| formula | system | method | theoretical smallest direct gap [eV] |
|---|---|---|---|
| WS2 | free-standing 2D crystal | PBE | 1.974 |
| InGaS2 | free-standing 2D crystal, 2L, θ = 180°, S-over-hollow registry | SCAN | 1.741 |
| Bi2Se2Te | free-standing 2D crystal, 2L, θ = 180°, Se atop Se | HSE06@PBE | 1.707 |
| Bi2S3 | free-standing 2D crystal, two stacked monolayers, same orientation, sulfur above deeper-lying sulfur | r²SCAN+D3(BJ) | 1.006 |
| GaSe | free-standing 2D crystal, 2L, θ = 180°, Se atop Se | HSE06 | 2.600 |
| InTe | free-standing 2D crystal, 2L, parallel orientation, Te eclipsing Te | HSE06 | 1.895 |
| WSeTe | sheet, two layers, parallel, Te over Se | LDA (VWN) | 0.845 |
| Ga2TeSe | free-standing 2D crystal, 2L, θ = 180°, Te-over-hollow registry | HSE06@PBE | 1.645 |
| InSe | free-standing 2D crystal, 2L, parallel orientation, Se eclipsing Se | HSE06 | 2.008 |